DFT results

| formula | space group | case | method | remark | highest optical phonon frequency at Γ [cm-1] |
|---|---|---|---|---|---|
| orthorhombic O4 Si1 Ti1 | Cmmm, No. 65 | (001) in-plane biaxial strain of -1.5% | GGA-PBEsol | without LO-TO splitting | 880 |